{"compound": "SiH2Cl2* dissociation into SiHCl2* and H* on Si-terminated CoSi2(111) with 5.4 preadsorbed Co atoms per nm²", "system": "1.12 nm² surface supercell", "method": "RPBE//rev-vdW-DF2", "remark": "an adsorbed state may be short-lived; it may split as it lands", "forward barrier Ea,fwd, referenced to the adsorbed reactant [eV]": 0.01}
{"compound": "amorphous Ga-Zn oxide (Ga:Zn = 2:1)", "system": "O atom (bonded to 1 Ga and 2 Zn at 1.82 to 1.92 Å), defect-free, quenched sample 4", "method": "HSE06 on r²SCAN geometries", "remark": "such values missed their lab check; a learned potential made the glass; the sign means little, as η is near 1", "¹⁷O QCC (C_Q) [MHz]": 4.24}